Relaxed structures from a DFT study of Li on Zn's site at the S core of the 30° Shockley partial in ZnS (F-43m)

They can include metastable forms and reference structures, such as a clean host or a free molecule. Learned potentials proposed many of the starting structures, and made any amorphous part.

The defect in the dipole's cell (LiS288Zn287, charge +3), relaxed in r2SCAN:
576
Lattice="20.4859 -18.6917 0.9476 19.2474 18.6917 -1.1336 0 0 15.2456" pbc="T T T"
Zn 12.671 9.689 -0.458
Zn 25.889 9.743 -0.517
S 12.693 12.04 -0.455
S 25.885 12.065 -0.474
S 21.543 5.828 -0.357
Zn 17.097 6.572 -0.36
Zn 23.723 6.627 -0.416
S 17.093 8.912 -0.393
S 23.705 8.951 -0.434
Zn 19.293 9.7 -0.387
S 19.312 12.038 -0.369
Zn 14.911 12.8 -0.381
Zn 21.507 12.832 -0.397
Zn 21.605 3.501 -0.272
S 21.557 15.168 -0.334
Zn 17.18 15.933 -0.292
S 24.023 -0.401 -0.062
Zn 19.608 0.382 -0.086
Zn 26.154 0.442 -0.096
S 22.011 -3.504 0.11
Zn 17.576 -2.734 0.114
Zn 24.206 -2.738 0.125
Li 13.034 0.388 0.135
S 15.395 -3.536 0.197
S 28.755 -3.439 0.225
Zn 15.463 -5.856 0.275
Zn 28.74 -5.821 0.311
S 13.265 -6.644 0.382
Zn 30.995 -2.773 0.548
Zn 8.835 -5.888 0.571
S 35.447 -3.546 0.636
Zn 11.019 -2.865 0.606
S 8.824 -3.56 0.66
Zn 4.5 -2.718 0.745
S 4.628 -0.38 0.83
S 31.186 -0.397 0.819
S 37.789 -0.417 0.77
Zn 35.615 0.379 0.815
Zn 2.436 0.409 0.901
Zn 8.871 0.435 0.901
S 35.754 2.709 0.995
S 9.279 2.713 1.146
Zn 4.825 3.529 1.065
Zn 31.471 3.604 1.124
S 31.445 5.903 1.196
Zn 7.112 6.619 1.215
Zn 29.259 0.631 1.326
S 10.937 -0.572 1.383
S 29.255 2.877 1.357
Zn 11.572 3.416 1.388
S 11.547 5.773 1.408
Zn 27.01 6.673 1.366
S 27.001 8.984 1.38
Zn 24.783 12.834 1.44
S 24.842 5.853 1.488
Zn 13.765 6.554 1.486
Zn 20.42 6.597 1.546
S 13.773 8.903 1.455
S 20.401 8.928 1.518
Zn 15.983 9.681 1.508
Zn 22.592 9.718 1.478
S 16.008 12.025 1.524
S 22.596 12.049 1.504
Zn 18.214 12.812 1.541
S 16.097 2.685 1.589
S 22.723 2.714 1.644
Zn 18.286 3.479 1.629
Zn 24.877 3.536 1.565
S 18.227 5.811 1.552
S 18.271 15.152 1.606
Zn 20.474 15.957 1.585
S 20.715 -0.402 1.844
S 27.328 -0.381 1.836
Zn 16.371 0.361 1.845
Zn 22.886 0.391 1.823
S 23.097 -15.952 2.019
S 18.683 -3.511 2.033
S 25.362 -3.485 2.047
Zn 20.874 -2.732 2.001
S 14.27 -0.506 1.952
Zn 18.713 -15.181 2.068
S 18.769 -12.851 2.141
S 25.379 -12.83 2.101
Zn 20.972 -12.058 2.106
S 20.993 -9.724 2.132
Zn 23.196 -8.944 2.128
S 23.192 -6.603 2.1
Zn 18.754 -5.842 2.114
Zn 25.395 -5.837 2.131
Zn 27.571 -2.748 2.094
Zn 14.408 -12.034 2.231
S 27.623 -9.726 2.181
Zn 16.589 -8.951 2.19
S 16.555 -6.623 2.186
S 29.852 -6.606 2.234
Zn 14.374 -2.776 2.153
S 14.382 -9.715 2.281
Zn 29.838 -8.969 2.279
Zn 12.177 -6.003 2.33
Zn 9.957 -8.97 2.408
Zn 32.077 -5.879 2.394
S 12.223 -3.701 2.358
S 9.948 -6.651 2.458
S 32.116 -3.519 2.456
Zn 34.355 -2.772 2.544
S 5.55 -3.528 2.647
Zn 7.726 -2.751 2.565
S 7.714 -0.411 2.711
S 34.492 -0.424 2.708
Zn 32.36 0.428 2.748
Zn 38.903 0.385 2.679
S 1.36 -0.395 2.817
Zn 5.584 0.452 2.79
Zn 34.7 3.52 2.909
S 32.486 2.739 3.013
S 5.913 2.757 2.986
Zn 8.154 3.51 3.034
S 8.21 5.837 3.138
Zn 30.345 6.67 3.118
Zn 28.115 3.636 3.275
S 28.137 5.926 3.26
Zn 10.441 6.57 3.293
S 10.454 8.924 3.253
Zn 25.889 9.744 3.296
S 25.888 12.068 3.334
S 12.757 2.648 3.373
S 14.898 5.794 3.407
Zn 17.105 6.575 3.45
Zn 23.721 6.626 3.397
S 17.092 8.913 3.418
S 23.704 8.951 3.379
Zn 12.67 9.684 3.353
Zn 19.292 9.699 3.424
S 12.693 12.036 3.356
S 19.309 12.036 3.444
Zn 14.911 12.797 3.429
Zn 21.504 12.829 3.418
S 11.024 -0.593 3.49
S 26.003 2.747 3.474
Zn 14.967 3.462 3.466
Zn 21.6 3.5 3.539
S 21.54 5.826 3.455
S 21.551 15.166 3.485
Zn 17.18 15.933 3.517
S 19.42 2.705 3.555
S 24.023 -0.402 3.741
Zn 13.202 0.379 3.744
Zn 19.616 0.383 3.749
Zn 26.153 0.441 3.712
S 17.443 -0.411 3.796
Zn 22 -15.17 3.932
S 22.011 -3.505 3.913
Zn 17.596 -2.735 3.947
Zn 24.205 -2.738 3.932
S 19.794 -15.972 3.965
S 22.068 -12.837 4.006
Zn 24.276 -12.054 4.011
S 24.307 -9.713 4.035
Zn 19.889 -8.952 4.038
S 19.869 -6.618 4.016
S 26.528 -6.588 4.047
Zn 22.068 -5.842 3.998
S 28.754 -3.44 4.037
S 15.479 -12.849 4.121
Zn 17.685 -12.064 4.053
S 17.688 -9.736 4.086
Zn 26.515 -8.941 4.078
Zn 15.465 -5.875 4.111
Zn 28.739 -5.822 4.122
S 15.418 -3.551 4.077
Zn 13.288 -8.97 4.214
Zn 11.044 -2.914 4.17
S 11.077 -9.71 4.303
S 13.265 -6.648 4.264
Zn 8.836 -5.884 4.37
S 8.84 -3.548 4.432
S 35.447 -3.548 4.446
Zn 30.995 -2.774 4.36
Zn 8.944 0.425 4.481
Zn 4.493 -2.725 4.572
S 31.186 -0.397 4.632
S 37.788 -0.417 4.574
Zn 35.615 0.381 4.622
S 4.609 -0.388 4.714
Zn 2.424 0.409 4.752
S 35.753 2.711 4.806
S 9.32 2.675 4.934
Zn 4.812 3.532 4.898
Zn 31.469 3.598 4.936
S 31.445 5.896 5.008
Zn 7.1 6.63 5.034
Zn 29.257 0.627 5.137
S 29.253 2.874 5.169
Zn 11.581 3.395 5.216
S 11.555 5.747 5.215
Zn 27.016 6.683 5.176
S 27.011 8.996 5.191
S 24.847 5.858 5.298
Zn 13.769 6.548 5.301
S 13.771 8.895 5.267
S 20.402 8.929 5.329
Zn 15.98 9.677 5.32
Zn 22.594 9.725 5.289
S 16.004 12.021 5.336
S 22.608 12.058 5.315
Zn 24.797 12.851 5.251
S 16.084 2.684 5.417
Zn 18.291 3.472 5.448
Zn 24.881 3.541 5.374
S 18.223 5.805 5.365
Zn 20.418 6.596 5.358
Zn 18.21 12.808 5.353
S 18.261 15.147 5.418
Zn 20.461 15.949 5.398
S 22.728 2.717 5.452
S 27.323 -0.381 5.646
Zn 22.909 0.396 5.635
S 20.746 -0.408 5.654
Zn 16.281 0.366 5.659
S 23.089 -15.952 5.839
S 18.711 -3.523 5.847
Zn 20.896 -2.737 5.814
S 14.045 -0.421 5.782
Zn 18.712 -15.18 5.877
S 25.373 -12.828 5.923
Zn 20.971 -12.058 5.915
S 20.99 -9.723 5.943
Zn 23.194 -8.943 5.937
S 23.189 -6.602 5.911
Zn 18.77 -5.853 5.926
Zn 25.393 -5.837 5.941
S 25.359 -3.485 5.857
Zn 14.293 -2.748 5.944
Zn 27.568 -2.748 5.904
S 18.767 -12.85 5.952
Zn 14.413 -12.058 6.043
S 27.62 -9.719 5.994
Zn 16.602 -8.968 6.005
S 16.577 -6.644 6.002
S 29.852 -6.604 6.045
S 14.4 -9.744 6.094
Zn 29.836 -8.967 6.09
Zn 9.968 -8.944 6.218
Zn 32.078 -5.879 6.204
Zn 12.137 -5.832 6.151
S 12.068 -3.456 6.178
S 9.949 -6.616 6.269
S 32.117 -3.519 6.268
Zn 34.357 -2.771 6.355
Zn 7.8 -2.744 6.372
S 5.602 -3.504 6.456
S 8.035 -0.401 6.482
S 34.496 -0.424 6.519
Zn 38.879 0.389 6.493
S 1.325 -0.403 6.635
Zn 5.785 0.405 6.58
Zn 32.363 0.428 6.56
Zn 34.701 3.52 6.725
S 5.951 2.731 6.788
S 32.487 2.739 6.826
Zn 8.176 3.498 6.833
S 8.217 5.83 6.936
Zn 30.345 6.672 6.927
Zn 28.116 3.638 7.086
S 28.138 5.929 7.071
Zn 10.444 6.568 7.097
S 10.455 8.922 7.059
Zn 25.889 9.743 7.105
S 25.885 12.066 7.148
S 12.712 2.625 7.223
S 14.889 5.78 7.225
Zn 23.723 6.627 7.207
S 17.09 8.908 7.23
S 23.704 8.951 7.189
Zn 12.669 9.685 7.164
Zn 19.291 9.698 7.236
S 12.692 12.036 7.167
Zn 14.91 12.798 7.241
Zn 21.506 12.83 7.227
S 26.003 2.748 7.286
Zn 14.952 3.448 7.303
Zn 21.609 3.501 7.349
S 21.543 5.827 7.265
Zn 17.1 6.57 7.264
S 19.31 12.036 7.254
S 21.556 15.167 7.29
Zn 17.179 15.932 7.332
S 19.43 2.705 7.365
S 17.448 -0.417 7.547
Zn 19.626 0.382 7.532
Zn 26.156 0.443 7.527
S 24.026 -0.401 7.559
Zn 21.991 -15.167 7.747
S 22.015 -3.505 7.733
Zn 17.598 -2.744 7.738
Zn 24.209 -2.738 7.747
S 19.787 -15.97 7.777
S 22.064 -12.834 7.818
Zn 24.268 -12.045 7.825
S 24.304 -9.707 7.847
S 19.872 -6.619 7.836
Zn 22.07 -5.843 7.814
S 15.41 -3.542 7.825
S 28.754 -3.438 7.847
Zn 13.14 0.412 7.768
S 15.48 -12.848 7.942
Zn 17.686 -12.066 7.869
S 17.69 -9.737 7.908
Zn 19.891 -8.953 7.854
Zn 26.513 -8.936 7.891
S 26.527 -6.584 7.858
Zn 15.469 -5.873 7.902
Zn 28.739 -5.819 7.932
Zn 13.29 -8.973 7.995
S 13.269 -6.649 8.009
S 11.077 -9.707 8.11
Zn 8.835 -5.891 8.193
Zn 11.021 -2.901 8.195
Zn 30.994 -2.773 8.17
S 8.824 -3.557 8.28
S 35.446 -3.548 8.259
Zn 4.498 -2.719 8.37
S 31.186 -0.396 8.442
S 37.788 -0.418 8.395
Zn 35.615 0.379 8.438
S 4.63 -0.381 8.457
Zn 2.436 0.408 8.526
Zn 8.868 0.451 8.494
S 35.754 2.708 8.619
Zn 4.822 3.53 8.69
Zn 31.471 3.605 8.747
S 9.286 2.719 8.767
S 31.445 5.905 8.819
Zn 7.105 6.624 8.837
S 10.978 -0.563 8.903
Zn 29.259 0.633 8.949
S 29.255 2.879 8.98
S 11.55 5.767 9.025
Zn 27.013 6.677 8.988
S 27.003 8.989 9.002
Zn 11.56 3.421 9.078
S 24.844 5.856 9.11
Zn 13.768 6.556 9.119
S 13.773 8.902 9.077
S 20.404 8.933 9.14
Zn 15.983 9.681 9.132
Zn 22.595 9.722 9.101
S 16.009 12.025 9.146
S 22.6 12.053 9.127
Zn 24.787 12.838 9.064
S 16.119 2.699 9.227
Zn 24.88 3.539 9.187
S 18.232 5.818 9.176
Zn 20.427 6.603 9.17
Zn 18.215 12.812 9.164
S 18.272 15.152 9.229
Zn 20.476 15.957 9.209
S 22.726 2.716 9.266
Zn 18.316 3.492 9.26
Zn 22.893 0.393 9.445
S 14.302 -0.459 9.545
S 20.723 -0.402 9.465
S 27.328 -0.379 9.459
Zn 16.448 0.395 9.469
S 23.096 -15.953 9.642
Zn 20.883 -2.732 9.624
Zn 18.712 -15.182 9.693
S 25.376 -12.83 9.724
Zn 20.972 -12.058 9.73
S 23.193 -6.602 9.725
Zn 18.759 -5.845 9.738
S 18.691 -3.512 9.658
S 25.363 -3.484 9.671
Zn 27.572 -2.746 9.717
S 18.769 -12.852 9.766
S 20.994 -9.724 9.757
S 27.621 -9.723 9.801
Zn 16.591 -8.952 9.816
Zn 23.196 -8.943 9.753
S 16.56 -6.623 9.814
Zn 25.396 -5.836 9.755
Zn 14.37 -2.79 9.756
Zn 14.409 -12.033 9.856
S 14.383 -9.712 9.908
Zn 29.835 -8.964 9.896
S 29.851 -6.602 9.854
Zn 9.96 -8.964 10.031
Zn 12.182 -6 9.955
Zn 32.077 -5.878 10.015
S 12.222 -3.688 9.968
S 9.952 -6.643 10.081
S 32.116 -3.518 10.078
Zn 34.355 -2.772 10.166
Zn 7.732 -2.749 10.192
S 5.557 -3.523 10.269
S 7.748 -0.404 10.322
S 34.491 -0.424 10.331
Zn 38.905 0.385 10.303
S 1.363 -0.395 10.442
Zn 5.603 0.45 10.408
Zn 32.36 0.429 10.37
Zn 34.7 3.521 10.532
S 32.486 2.74 10.636
S 5.919 2.757 10.606
Zn 8.155 3.519 10.666
Zn 30.347 6.676 10.742
S 8.21 5.846 10.754
Zn 28.117 3.64 10.898
S 28.139 5.931 10.883
Zn 10.438 6.587 10.908
S 10.453 8.937 10.868
Zn 25.894 9.752 10.92
S 11.07 -0.563 11.019
S 12.768 2.667 11.002
S 14.904 5.806 11.034
Zn 23.726 6.632 11.02
S 17.096 8.919 11.042
S 23.709 8.957 11.001
Zn 12.671 9.689 10.976
Zn 19.296 9.704 11.048
S 12.694 12.04 10.978
S 25.896 12.077 10.957
Zn 21.508 12.833 11.041
S 26.004 2.749 11.097
Zn 14.98 3.476 11.115
S 21.546 5.832 11.078
Zn 17.111 6.583 11.078
S 19.313 12.04 11.067
Zn 14.912 12.8 11.052
S 21.557 15.169 11.108
Zn 17.18 15.934 11.14
S 19.431 2.711 11.183
Zn 21.61 3.505 11.165
Zn 26.154 0.443 11.336
S 17.456 -0.404 11.413
S 24.023 -0.4 11.366
Zn 13.228 0.404 11.403
Zn 19.629 0.389 11.372
S 22.012 -3.503 11.539
S 19.795 -15.972 11.589
Zn 22.001 -15.17 11.556
S 22.069 -12.837 11.63
Zn 24.277 -12.053 11.636
S 19.871 -6.617 11.641
Zn 22.069 -5.841 11.623
Zn 17.597 -2.731 11.566
Zn 24.206 -2.737 11.557
S 15.48 -12.847 11.745
Zn 17.686 -12.063 11.677
S 17.689 -9.735 11.711
S 24.308 -9.713 11.659
Zn 19.89 -8.95 11.663
Zn 26.516 -8.94 11.702
S 26.528 -6.586 11.67
Zn 15.464 -5.857 11.731
Zn 28.74 -5.821 11.745
S 15.413 -3.53 11.684
S 28.755 -3.439 11.66
Zn 13.289 -8.956 11.839
Zn 11.06 -2.883 11.789
S 11.079 -9.703 11.926
S 13.264 -6.63 11.892
Zn 8.845 -5.87 11.996
Zn 30.995 -2.773 11.982
S 8.857 -3.53 12.052
S 35.448 -3.546 12.068
Zn 8.936 0.463 12.104
Zn 4.499 -2.722 12.197
S 37.789 -0.416 12.197
Zn 35.616 0.382 12.245
S 4.626 -0.385 12.333
S 31.185 -0.396 12.254
Zn 2.436 0.408 12.373
S 35.754 2.712 12.428
S 9.336 2.698 12.548
Zn 4.817 3.531 12.521
Zn 31.469 3.6 12.559
S 31.445 5.899 12.63
Zn 7.106 6.63 12.66
Zn 29.256 0.629 12.759
S 29.254 2.875 12.791
S 11.551 5.791 12.819
Zn 27.018 6.688 12.799
S 27.015 9.001 12.813
Zn 11.617 3.441 12.879
S 24.85 5.861 12.922
Zn 13.771 6.562 12.932
S 13.774 8.909 12.889
Zn 15.984 9.684 12.945
Zn 22.598 9.729 12.912
S 22.613 12.063 12.937
Zn 24.803 12.857 12.875
S 16.096 2.699 13.042
Zn 24.884 3.544 12.998
S 18.23 5.813 12.989
Zn 20.423 6.602 12.982
S 20.407 8.935 12.952
S 16.007 12.027 12.958
Zn 18.213 12.811 12.976
S 18.263 15.15 13.04
Zn 20.464 15.951 13.02
S 22.731 2.719 13.078
Zn 18.292 3.48 13.075
S 20.743 -0.404 13.281
S 27.324 -0.38 13.27
Zn 16.26 0.367 13.278
Zn 22.906 0.397 13.259
Zn 20.89 -2.734 13.438
S 14.076 -0.391 13.366
S 23.093 -15.952 13.461
Zn 18.713 -15.18 13.5
S 25.377 -12.829 13.545
Zn 20.972 -12.057 13.539
S 23.19 -6.601 13.535
Zn 18.766 -5.846 13.548
S 18.704 -3.517 13.47
S 25.36 -3.485 13.481
Zn 27.569 -2.748 13.528
S 18.768 -12.849 13.575
S 20.992 -9.722 13.567
S 27.622 -9.718 13.617
Zn 16.6 -8.959 13.626
Zn 23.195 -8.942 13.561
S 16.574 -6.635 13.621
Zn 25.394 -5.837 13.566
Zn 14.295 -2.679 13.559
Zn 14.413 -12.054 13.665
S 14.4 -9.739 13.715
Zn 29.838 -8.964 13.713
S 29.853 -6.602 13.668
Zn 9.972 -8.933 13.842
Zn 32.079 -5.877 13.827
Zn 12.137 -5.791 13.78
S 12.065 -3.417 13.809
S 9.955 -6.606 13.893
S 32.118 -3.517 13.89
Zn 34.358 -2.77 13.977
Zn 7.812 -2.736 13.998
S 5.611 -3.498 14.079
S 8.054 -0.393 14.107
S 34.496 -0.422 14.141
Zn 38.881 0.39 14.114
Zn 5.799 0.406 14.206
Zn 32.363 0.428 14.182
S 1.329 -0.402 14.253
Zn 34.702 3.521 14.346
S 5.955 2.732 14.409
S 32.487 2.739 14.448
Zn 8.185 3.494 14.457
Zn 30.345 6.673 14.549
S 8.223 5.83 14.559
Zn 28.115 3.638 14.709
S 28.138 5.929 14.694
Zn 10.451 6.574 14.721
S 10.456 8.929 14.684
S 12.69 2.669 14.79
S 14.895 5.788 14.844
S 26.003 2.748 14.91
Zn 14.89 3.437 14.909
S 19.428 2.706 14.989
S 17.437 -0.412 15.173
S 19.789 -15.97 15.399
Zn 21.993 -15.167 15.368
S 22.066 -12.834 15.44
Zn 24.272 -12.046 15.447
Zn 22.068 -5.842 15.437
Zn 17.686 -12.063 15.49
S 17.689 -9.734 15.529
S 24.307 -9.708 15.47
Zn 19.89 -8.95 15.476
Zn 26.516 -8.938 15.516
S 19.869 -6.616 15.458
S 26.528 -6.585 15.482
S 15.48 -12.847 15.563
Zn 13.288 -8.966 15.615
S 11.077 -9.706 15.731
